First-principles data

TaNb3N4 (Imm2), (100) face, 5.9 Å film | GGA-PBEsol | workfunction 3.94 eV
TiSnSe4 (C2/m), 2D sheet, 1 layer | vdW-DF-cx | workfunction 5.82 eV